Within r2SCAN meta-GGA, TiNbRu₃Al (space group Amm2) is found to have a formation energy per atom of -0.73 eV per atom.
HfNiGe₂ (space group P4/nmm) was studied in r2SCAN meta-GGA, where its formation energy per atom equals -0.51 eV per atom.
Within r2SCAN+rVV10, ReGaSi (space group P4/nmm) (remark: doubtful: it includes the strain energy of another functional's geometry) is found to have a formation energy per atom of -0.36 eV per atom.
Hf3TiIr2Al16 (space group I4mm) was studied in DFT (PBEsol), where its formation energy per atom equals -0.49 eV per atom.
Within PET-OMat-S (machine-learned potential), InGa₂B₂N₅ (space group P1) is found to have a formation energy per atom of -0.40 eV per atom.
Within HSE06 hybrid DFT, Co₈Fe₅RuNi₂ (space group Fmm2) (remark: doubtful: it includes the strain energy of another functional's geometry) is found to have a formation energy per atom of -0.04 eV per atom.
Within SCAN, RbBaHgBi (space group F4̄3m) (remark: doubtful: it includes the strain energy of another functional's geometry) is found to have a formation energy per atom of -0.71 eV per atom.
SiTeI (space group C2/m) was studied in DFT-LDA, where its formation energy per atom equals -0.29 eV per atom.
Within DFT (PBEsol), Zr₂TiAl₃ (space group P6₃/mmc) is found to have a formation energy per atom of -0.43 eV per atom.
Within r2SCAN meta-GGA, Ba2Y2SbAs (space group Cmcm) is found to have a formation energy per atom of -1.03 eV per atom.
Within LAK, YbPd₄Pt (space group Cmmm) (remark: doubtful: it includes the strain energy of another functional's geometry) is found to have a formation energy per atom of -0.46 eV per atom.
Within MACE-MPA-0 (machine-learned potential), Ba₂Ca₂Sn₂AsP₃ (space group Cm) is found to have a formation energy per atom of -0.83 eV per atom.